Calculated properties

Formula & Case & Method & Remark & Result \\
\hline
a free-standing (011) film of 8 cation layers cut from polar orthorhombic (Pca21) ZrO2 & polar axis c, with 1 H2O taken up on each face per 38 Å² cell & LDA on r2SCAN+rVV10 geometries & not checked against measurements; includes the effect of the field from its faces' net charge; it may have no barrier to the lower form; only metastable & excess energy per surface area (mean of both faces, relative to the crystal and free H2O at 0 K) 0.928 J/m²; energy relative to the bulk monoclinic (P21/c) phase and free H2O at 0 K 314.1 meV per cation \\
isolated slab with 8 metal-atom layers built from bulk ferroelectric Pca21 HfO2 in the (101) orientation & bulk P along [001], NH-substituted surfaces (3 O replaced per 36 Å² on each) & HSE06 on r2SCAN+rVV10 geometries & not checked against measurements; includes the effect of the field from its faces' net charge; it may have no barrier to the lower form; only metastable & excess energy per surface area (mean of both faces, relative to the crystal and free NH3 and H2O at 0 K) 3.010 J/m²; energy relative to the bulk monoclinic (P21/c) phase and free NH3 and H2O at 0 K 927.1 meV per cation; energy change from the bare film (per O replaced by NH, taking up NH3 and giving off H2O, negative if favorable) 0.823 eV \\
isolated slab with 8 metal-atom layers built from bulk ferroelectric Pca21 Hf0.5Zr0.5O2 in the (111) orientation & polarization along the c axis, alternating Hf/Zr layers, coverage of 4 H2O per 45 Å² on each surface & LDA on r2SCAN+rVV10 geometries & not checked against measurements; includes the effect of the field from its faces' net charge & excess energy per surface area (mean of both faces, relative to the crystal and free H2O at 0 K) -0.507 J/m²; energy relative to the bulk monoclinic (P21/c) phase and free H2O at 0 K -46.5 meV per cation \\